* ordered Zr0.5Ti0.5O2 (Cmmm, No. 65), -1% biaxial strain parallel to (001): GGA-PBEsol maximum first-shell Ti–neighbour separation r_max 1.993 Å, relative change in the (001) interplanar spacing 0.703 %
* ordered Hf0.5Ti0.5O2 (C2/m, No. 12), under uniaxial strain of -1.5% in the [010] direction: GGA-PBEsol maximum first-shell Ti–neighbour separation r_max 2.139 Å, mean strain normal to the load axis 0.497 %